Simulation summary

Q: What does r²SCAN give for BaIn in I4/mmm, tetragonal?
A: The volume-normalised absorption cross-section of a small spherical particle in water over 400–700 nm is 23 μm²/μm³ and the volume-normalised absorption cross-section of a small spherical particle in water over 700–1350 nm is 6.5 μm²/μm³.

Task: estimate the r²SCAN result for SrMgZn3 in P42/mmc.
Answer: volume-normalised absorption cross-section of a small spherical particle in water over 400–700 nm 24 μm²/μm³ and volume-normalised absorption cross-section of a small spherical particle in water over 700–1350 nm 3.5 μm²/μm³

Task: estimate the r²SCAN result for Zr$_{2}$MoRu in P4/mmm, tetragonal.
Answer: volume-normalised absorption cross-section of a small spherical particle in water over 400–700 nm 13 μm²/μm³ and volume-normalised absorption cross-section of a small spherical particle in water over 700–1350 nm 5.3 μm²/μm³

Task: estimate the r²SCAN result for Ti$_{3}$AuC in Cmcm, orthorhombic.
Answer: volume-normalised absorption cross-section of a small spherical particle in water over 400–700 nm 16 μm²/μm³ and volume-normalised absorption cross-section of a small spherical particle in water over 700–1350 nm 5.1 μm²/μm³

Q: What does r²SCAN give for Sc$_{2}$MoNi$_{9}$ in P4/mmm, tetragonal?
A: The volume-normalised absorption cross-section of a small spherical particle in water over 400–700 nm is 8.5 μm²/μm³ and the volume-normalised absorption cross-section of a small spherical particle in water over 700–1350 nm is 2.5 μm²/μm³.

Q: What does r²SCAN give for Ta$_{3}$RhAl$_{2}$C in Fd$\bar{3}$m, cubic?
A: The volume-normalised absorption cross-section of a small spherical particle in water over 400–700 nm is 14 μm²/μm³ and the volume-normalised absorption cross-section of a small spherical particle in water over 700–1350 nm is 4.8 μm²/μm³.

Task: estimate the r²SCAN result for YRhCu in Cmcm, orthorhombic.
Answer: volume-normalised absorption cross-section of a small spherical particle in water over 400–700 nm 15 μm²/μm³ and volume-normalised absorption cross-section of a small spherical particle in water over 700–1350 nm 5.8 μm²/μm³

Q: What does r²SCAN give for Mg$_{14}$ZnIn in P4/mmm, tetragonal?
A: The volume-normalised absorption cross-section of a small spherical particle in water over 400–700 nm is 5.0 μm²/μm³ and the volume-normalised absorption cross-section of a small spherical particle in water over 700–1350 nm is 1.1 μm²/μm³.